First-principles data

Compound	System	Theory	Surface distortion energy [eV]	Deformation energy of the adsorbate [eV]	Interaction term of the adsorption energy, with adsorbate and surface in their deformed geometries [eV]	Nonlocal dispersion contribution to the adsorption energy [eV]
C2H6 on hydroxylated monoclinic HfO2(001) with 7.6 bridging OH per nm²	coverage 0.95 per nm², intact	r2SCAN+rVV10	0.01	0.01	-0.36	-0.20